First-principles data

According to rev-vdW-DF2//r²SCAN+rVV10, the reaction [C6H6N]* + TiI4 → I* + [C6H6N]TiI3* at a full inhibitor layer of aniline (bound by aniline → C6H6N* + ½ H2; 4.5 per nm²), less one molecule per cell, on TiN (100), bare (1.78 nm² cell) (remark: not checked against measurements) has a transition-state energy (relative to the separated reactants) of 0.36 eV.